Compound; Space group; Method; Result
Mg2ScPaN4; P2/m; DFT (r2SCAN); "per-atom electron population of the occupied Sc(3d) states 1.4; occupied Sc 3d band center relative to the valence band maximum -2.54 eV; per-atom electron population of the occupied Pa(6d) states 2.0; occupied Pa 6d band center relative to the valence band maximum -3.42 eV; per-atom electron population of the occupied Pa(5f) states 1.7; occupied Pa 5f band center relative to the valence band maximum -1.88 eV"
Pd2ZnIn2; Immm; DFT (r2SCAN); K_0 109 GPa
CuZn2(AsO4)2; P-1; DFT (r2SCAN); "C11 189 GPa; C12 77.5 GPa; C13 64.5 GPa; C22 131 GPa; C23 61.8 GPa; C33 118 GPa"
intermetallic Th2Ru2Tl; Cmmm; DFT (r2SCAN); "closest Ru–Tl contact distance 2.78 angstrom; closest Th–Ru contact distance 2.79 angstrom"